Calculated properties

harmonic transition-state theory on rev-vdW-DF2 run on Ir(acac)(CO)2(a) → Ir(acac)(CO)(a) + CO(a) over Ir(111) carrying a preadsorbed Al layer of 11.2 per nm², 1.61 nm² cell, acac: acetylacetonate (remark: this method missed its lab check on clean surfaces' barriers; the surface itself rearranges; a bond is so stretched that an adsorbate may be little more than its pieces; the layer rearranges into a higher form than its reference, and a lower one may exist; it may split as it lands; the search may have missed a lower arrangement of the layer; a lower path, on which other bonds change too, may exist; DFT didn't follow the whole path; may be too fast, as any rise to the separated fragments isn't counted) finished: log10 of the forward rate constant in s⁻¹ (200 °C) = 5.8, log10 of the forward rate constant in s⁻¹ (300 °C) = 7.1, log10 of the forward rate constant in s⁻¹ (400 °C) = 7.9
harmonic transition-state theory on optB88-vdW//rev-vdW-DF2 run on COOH* dissociation to CO2* + H* on CO/Ru(10-15) with 8.9 CO species/nm², surface cell area 1.35 nm² (remark: the same calculation in rev-vdW-DF2 missed its lab check on clean surfaces' barriers; the layer rearranges into a higher form than its reference, and a lower one may exist; the search may have missed a lower arrangement of the layer) finished: log10 of the forward rate constant in s⁻¹ (200 °C) = 2.1, log10 of the forward rate constant in s⁻¹ (300 °C) = 4.0, log10 of the forward rate constant in s⁻¹ (400 °C) = 5.3, log10 of the backward rate constant in s⁻¹ (300 °C, per site at unit coverages) = 2.7
harmonic transition-state theory on optB88-vdW//rev-vdW-DF2 run on the reaction Rh(acac)(cod)* → Rh(cyclo[CH2CH2CHCHCH2CHCHCH])(acac)* + H* on Rh(211), acac: acetylacetonate, cod: 1,5-cyclooctadiene (remark: the same calculation in rev-vdW-DF2 missed its lab check on barriers) finished: log10 of the forward rate constant in s⁻¹ (200 °C) = 8.9, log10 of the forward rate constant in s⁻¹ (300 °C) = 9.6, log10 of the forward rate constant in s⁻¹ (400 °C) = 10.2
harmonic transition-state theory on rev-vdW-DF2 run on elementary step MoO2F2* + B* ⟶ MoO2F* + BF* on B-precovered Mo(110) at 23.2 B per nm², surface cell area 1.12 nm² (remark: this method missed its lab check on clean surfaces' barriers; may be too fast, as any rise to the separated fragments isn't counted) finished: log10 of the forward rate constant in s⁻¹ (200 °C, per site at unit coverages) = 0.5, log10 of the forward rate constant in s⁻¹ (300 °C, per site at unit coverages) = 2.6, log10 of the forward rate constant in s⁻¹ (400 °C, per site at unit coverages) = 4.1